Computed values

Q: What does r2SCAN with HSE06 band edges give for F on O's site in Al4TiO8 (space group C2/m) (site 4i at 0.17 0 0.23, in the growth that favours it most) (remark: further charges may be stable; Its formation energy is below zero at every Fermi level, so either the crystal takes up this defect in bulk, or a competing phase that would limit it isn't listed)?
A: The formation energy with the Fermi level at midgap is -1.61 eV.

Q: What does r2SCAN+rVV10 give for Sn2In2S5 (space group C2/m)?
A: The In–S nearest-neighbor distance is 2.41 angstrom and the Sn–S nearest-neighbor distance is 2.68 angstrom.

Q: What does r2SCAN with HSE06 band edges give for interstitial Zn in Mg3ZnO4 (space group Cm) (remark: further charges may be stable)?
A: The (+/2+) double donor level above the valence band is 3.87 eV, the (+/2+) double donor level below the conduction band is 0.45 eV, the (0/+) donor level above the valence band is 4.32 eV and the (0/+) donor level below the conduction band is 0.00 eV.

Q: What does r2SCAN give for a (010)-oriented surface of BaBOF3 (space group P21/c) (terminated by F over Ba, from the bulk band edges)?
A: The ionization energy is 7.9 eV.

Task: estimate the r2SCAN with HSE06 band edges result for Eu on La's site in La3AgO6 (space group P2/m) (site 2n at 0.39 0.5 0.23, in equilibrium with the phases into which the crystal would decompose) (remark: further charges may be stable).
Answer: energy of formation for net charge +1 with the electron chemical potential at the VBM -0.45 eV, energy of formation for net charge 0 with the electron chemical potential at the VBM 0.18 eV and energy of formation for net charge -1 with the electron chemical potential at the VBM 2.69 eV

Q: What does HSE06 give for the Zr(Hf)–S(O) pair in m-hafnium oxide?
A: The metastable (+/2+) double donor level above the valence band is 2.53 eV, the metastable (+/2+) double donor level below the conduction band is 3.16 eV, the metastable (0/+) donor level above the valence band is 1.53 eV and the metastable (0/+) donor level below the conduction band is 4.16 eV.

Task: estimate the r2SCAN+rVV10 result for a neutral Ge vacancy in La6Ge2PS3 (space group C2/m) (Ge-rich).
Answer: unrelaxed formation energy E_f 2.52 eV

Q: What does r2SCAN give for a (301)-oriented surface of Pd8Ge (space group I4/mmm) (terminated by Pd8Ge over Pd8Ge)?
A: The change in distance of the outermost Pd atoms from the slab midplane on relaxation is 0.00 angstrom and the change in distance of the outermost Ge atoms from the slab midplane on relaxation is -0.20 angstrom.

Q: What does r2SCAN give for a (11-20)-oriented surface of GaNiTi (space group P-62m) (terminated by Ti over 3 Ni)?
A: The work function φ is 4.0 eV.

Task: estimate the r2SCAN result for an excess electron self-trapped as a small polaron in GaIn7O12 (space group C2/c) (remark: no self-trapped carrier was found).
Answer: trapping energy E_trap 0.00 eV

Task: estimate the r2SCAN result for a (110)-oriented surface of Ir4Mn (space group I4/m) (terminated by Mn over Ir and, on the other side, terminated by Ir over Ir and Ir).
Answer: average surface energy 2.94 J m-2 and half the trace of the mean surface stress tensor (tensile positive) 2.3 N/m

Q: What does HSE06 give for the H(i)–V(Si) pair in zircon-type hafnium silicate (remark: v_Si(-4) may not be converged; v_Si can rearrange into a lower defect)?
A: The association energy for V(Si) (q = -4) + H(i) (q = +1) ⇌ (V(Si)-H(i)) (q = -3) (> 0 is attractive) is 3.83 eV.

Task: estimate the r2SCAN with HSE06 band edges result for the V(Al) defect in grossular (Al2Ca3Si3O12) (remark: further charges may be stable).
Answer: number of unpaired electrons (q = -2) 1 and number of unpaired electrons (q = -3) 0.00

Task: estimate the r2SCAN result for the (001) surface of LaPd2Si2 (space group I4/mmm) (ending in Si over 2 Pd).
Answer: work function φ 4.7 eV

Task: estimate the r2SCAN result for a neutral S vacancy in Ta6S (space group C2/c) (S-rich).
Answer: formation energy E_f 3.5 eV

Task: estimate the r2SCAN result for the (101) surface of MnU2N3 (space group Immm) (ending in U over N).
Answer: change in distance of the outermost U atoms from the slab midplane on relaxation -0.14 angstrom